Computed values

Within PBEsol+DMFT, a (110) film of MnFeAl2 (about 8 Å thick, with Cr for the outermost Fe) is found to have a calculated energy band gap of 0.00 eV.
Within DFT-PBEsol, a (001)-oriented surface of monoclinic Mn2Ni4Zn3 in C2/m (film thickness 14.7 Å) is found to have a calculated energy band gap of 0.00 eV.